Computed values

Crystal; Case; Theory; Ionization potential [eV]
Pb2SeTe; 2D form; rev-vdW-DF2; 4.60